LaLiRb2Br6 [P21/c, No. 14] by r2SCAN+rVV10 shifted to the HSE06 gap => refractive index n (λ → ∞) 1.75, ε∞ 3.06, refractive index at a wavelength of 589 nm 1.78, Δn(λ → ∞) 0.005, refractive-index anisotropy at 589 nm 0.006, Abbe number 35
TiHfS4 [P2/m, No. 10] by r2SCAN+rVV10 shifted to the HSE06 gap => refractive index n (λ → ∞) 3.20, ε∞ 10.2, refractive index at a wavelength of 589 nm 4.00, Δn(λ → ∞) 0.576, refractive-index anisotropy at 589 nm 1.026, threshold energy for direct absorption of 1 per micrometer 1.32 eV
C2H8Ag2ClN5O3S2 [P-1, No. 2] by r2SCAN+rVV10 shifted to the HSE06 gap => refractive index n (λ → ∞) 1.87, ε∞ 3.50, refractive index at a wavelength of 589 nm 1.92, Δn(λ → ∞) 0.253, refractive-index anisotropy at 589 nm 0.278, Abbe number 25
Ca2Mn2Si4O11(OH)4·2H2O [C2, No. 5] by r2SCAN+U shifted to the HSE06 gap => refractive index n (λ → ∞) 1.66, ε∞ 2.75, refractive index at a wavelength of 589 nm 1.68, Δn(λ → ∞) 0.060, refractive-index anisotropy at 589 nm 0.065, Abbe number 39; vs experimental value: Ca2Mn2(Si4O11(OH)2)(OH)2(H2O)2 (ruizite): refractive index = 1.734 (at 589 nm, greatest principal value)
PaBr4F [I4/m, No. 87] by r2SCAN+rVV10 shifted to the HSE06 gap => refractive index n (λ → ∞) 1.92, ε∞ 3.68, refractive index at a wavelength of 589 nm 2.00, Δn(λ → ∞) 0.364, refractive-index anisotropy at 589 nm 0.434, Abbe number 14
C3H3LiMnO6 [P213] by r2SCAN+U+rVV10 shifted to the HSE06 gap => refractive index n (λ → ∞) 1.55, ε∞ 2.39, refractive index at a wavelength of 589 nm 1.56, Abbe number 48, threshold energy for direct absorption of 1 per micrometer 4.94 eV, calculated onset energy in excess of the band gap Eg 0.05 eV
ScTbTl2Te4 [P2/m, No. 10] by r2SCAN+rVV10 shifted to the HSE06 gap => refractive index n (λ → ∞) 3.12, ε∞ 9.75, refractive index at a wavelength of 589 nm 3.85, Δn(λ → ∞) 0.093, refractive-index anisotropy at 589 nm 0.108, threshold energy for direct absorption of 1 per micrometer 1.84 eV
OsTiLaO6 [P312, No. 149] by r2SCAN shifted to the HSE06 gap => refractive index n (λ → ∞) 2.22, ε∞ 4.93, refractive index at a wavelength of 589 nm 2.32, Δn(λ → ∞) 0.097, refractive-index anisotropy at 589 nm 0.099, Abbe number 12
C7H6AgF3N2O2 [P-1, No. 2] by r2SCAN+rVV10 shifted to the HSE06 gap => refractive index n (λ → ∞) 1.71, ε∞ 2.92, refractive index at a wavelength of 589 nm 1.74, Δn(λ → ∞) 0.267, refractive-index anisotropy at 589 nm 0.294, Abbe number 28
ZnSeF [C2, No. 5] by r2SCAN shifted to the HSE06 gap => refractive index n (λ → ∞) 1.99, ε∞ 3.98, refractive index at a wavelength of 589 nm 2.10, Δn(λ → ∞) 0.329, refractive-index anisotropy at 589 nm 0.430, threshold energy for direct absorption of 1 per micrometer 2.76 eV
CeSe2O6 [P21/c, No. 14] by r2SCAN shifted to the HSE06 gap => refractive index n (λ → ∞) 2.13, ε∞ 4.53, refractive index at a wavelength of 589 nm 2.30, Δn(λ → ∞) 0.086, refractive-index anisotropy at 589 nm 0.107, threshold energy for direct absorption of 1 per micrometer 2.71 eV
Rb2MnP2S6 [P21/c] by r2SCAN+rVV10 shifted to the HSE06 gap => refractive index n (λ → ∞) 2.08, ε∞ 4.34, refractive index at a wavelength of 589 nm 2.15, Δn(λ → ∞) 0.192, refractive-index anisotropy at 589 nm 0.218, Abbe number 22
RuPr3O7 [Amm2, No. 38] by r2SCAN shifted to the HSE06 gap => refractive index n (λ → ∞) 2.27, ε∞ 5.17, refractive index at a wavelength of 589 nm 2.42, Δn(λ → ∞) 0.043, refractive-index anisotropy at 589 nm 0.048, threshold energy for direct absorption of 1 per micrometer 2.68 eV
C4H9N9O5 [P-1, No. 2] by r2SCAN+rVV10 shifted to the HSE06 gap => refractive index n (λ → ∞) 1.81, ε∞ 3.28, refractive index at a wavelength of 589 nm 1.91, Δn(λ → ∞) 0.407, refractive-index anisotropy at 589 nm 0.556, threshold energy for direct absorption of 1 per micrometer 2.67 eV
CuK4CsSb2 [R-3m, No. 166] by r2SCAN+rVV10 shifted to the HSE06 gap => refractive index n (λ → ∞) 2.52, ε∞ 6.35, refractive index at a wavelength of 589 nm 3.23, Δn(λ → ∞) 0.417, refractive-index anisotropy at 589 nm 0.910, threshold energy for direct absorption of 1 per micrometer 2.11 eV
MnV2O6 [C2/m] by r2SCAN+U shifted to the HSE06 gap => refractive index n (λ → ∞) 2.23, ε∞ 4.98, refractive index at a wavelength of 589 nm 2.40, Δn(λ → ∞) 0.230, refractive-index anisotropy at 589 nm 0.323, threshold energy for direct absorption of 1 per micrometer 2.60 eV
SnBa3S4 [Pmm2, No. 25] by r2SCAN+rVV10 shifted to the HSE06 gap => refractive index n (λ → ∞) 2.50, ε∞ 6.26, refractive index at a wavelength of 589 nm 2.59, Δn(λ → ∞) 0.179, refractive-index anisotropy at 589 nm 0.311, threshold energy for direct absorption of 1 per micrometer 1.30 eV
Ba5As3H [P63/mcm, No. 193] by r2SCAN+rVV10 shifted to the HSE06 gap => refractive index n (λ → ∞) 2.95, ε∞ 8.70, refractive index at a wavelength of 589 nm 3.70, Δn(λ → ∞) 0.054, refractive-index anisotropy at 589 nm 0.393, threshold energy for direct absorption of 1 per micrometer 1.42 eV
PuBe2CsF8 [R32, No. 155] by r2SCAN shifted to the HSE06 gap => refractive index n (λ → ∞) 1.42, ε∞ 2.01, refractive index at a wavelength of 589 nm 1.42, Δn(λ → ∞) 0.002, refractive-index anisotropy at 589 nm 0.002, Abbe number 92
InScBa2Se5 [Cmc21, No. 36] by r2SCAN+rVV10 shifted to the HSE06 gap => refractive index n (λ → ∞) 2.53, ε∞ 6.38, refractive index at a wavelength of 589 nm 2.78, Δn(λ → ∞) 0.064, refractive-index anisotropy at 589 nm 0.097, threshold energy for direct absorption of 1 per micrometer 2.29 eV
SrGa2O7B2 [R32, No. 155] by r2SCAN shifted to the HSE06 gap => refractive index n (λ → ∞) 1.57, ε∞ 2.46, refractive index at a wavelength of 589 nm 1.58, Δn(λ → ∞) 0.021, refractive-index anisotropy at 589 nm 0.022, Abbe number 61
KFr3H4 [Cmmm, No. 65] by r2SCAN+rVV10 shifted to the HSE06 gap => refractive index n (λ → ∞) 1.77, ε∞ 3.12, refractive index at a wavelength of 589 nm 1.85, Δn(λ → ∞) 0.006, refractive-index anisotropy at 589 nm 0.008, threshold energy for direct absorption of 1 per micrometer 2.84 eV
NaSc3H14P8O24 [P-1, No. 2] by r2SCAN shifted to the HSE06 gap => refractive index n (λ → ∞) 1.58, ε∞ 2.50, refractive index at a wavelength of 589 nm 1.60, Δn(λ → ∞) 0.044, refractive-index anisotropy at 589 nm 0.046, Abbe number 64
C10H13ClN4O5S2 [P-1, No. 2] by r2SCAN+rVV10 shifted to the HSE06 gap => refractive index n (λ → ∞) 1.76, ε∞ 3.10, refractive index at a wavelength of 589 nm 1.80, Δn(λ → ∞) 0.303, refractive-index anisotropy at 589 nm 0.356, Abbe number 23
C6H20N4Si [P-1, No. 2] by r2SCAN+rVV10 shifted to the HSE06 gap => refractive index n (λ → ∞) 1.57, ε∞ 2.47, refractive index at a wavelength of 589 nm 1.59, Δn(λ → ∞) 0.024, refractive-index anisotropy at 589 nm 0.025, Abbe number 56
NaCu4O(PO4)2Cl [P21/c] by r2SCAN shifted to the HSE06 gap => refractive index n (λ → ∞) 1.83, ε∞ 3.33, refractive index at a wavelength of 589 nm 1.88, Δn(λ → ∞) 0.046, refractive-index anisotropy at 589 nm 0.056, Abbe number 18
K2TlScCl6 [R3] by r2SCAN+rVV10 shifted to the HSE06 gap => refractive index n (λ → ∞) 1.73, ε∞ 3.01, refractive index at a wavelength of 589 nm 1.77, Δn(λ → ∞) 0.014, refractive-index anisotropy at 589 nm 0.014, Abbe number 27
SrCaBiCmO6 [P-1] by r2SCAN shifted to the HSE06 gap => refractive index n (λ → ∞) 2.14, ε∞ 4.56, refractive index at a wavelength of 589 nm 2.28, Δn(λ → ∞) 0.056, refractive-index anisotropy at 589 nm 0.077, Abbe number 6.6
Rb3NbSe4 [I-43m] by r2SCAN+rVV10 shifted to the HSE06 gap => refractive index n (λ → ∞) 2.16, ε∞ 4.67, refractive index at a wavelength of 589 nm 2.36, threshold energy for direct absorption of 1 per micrometer 2.61 eV, calculated onset energy in excess of the band gap Eg 0.00 eV, threshold energy for direct absorption of 10 per micrometer 2.94 eV
orthorhombic VCrO4 by r2SCAN+U shifted to the HSE06 gap => refractive index n (λ → ∞) 2.20, ε∞ 4.84, refractive index at a wavelength of 589 nm 2.28, Δn(λ → ∞) 0.105, refractive-index anisotropy at 589 nm 0.113, Abbe number 21
V4O5F7 [P1] by r2SCAN+U shifted to the HSE06 gap => refractive index n (λ → ∞) 2.05, ε∞ 4.20, refractive index at a wavelength of 589 nm 2.20, Δn(λ → ∞) 0.301, refractive-index anisotropy at 589 nm 0.419, threshold energy for direct absorption of 1 per micrometer 2.68 eV
Ca2NAt [R-3m, No. 166] by r2SCAN shifted to the HSE06 gap => refractive index n (λ → ∞) 2.38, ε∞ 5.66, refractive index at a wavelength of 589 nm 2.56, Δn(λ → ∞) 0.056, refractive-index anisotropy at 589 nm 0.058, threshold energy for direct absorption of 1 per micrometer 2.66 eV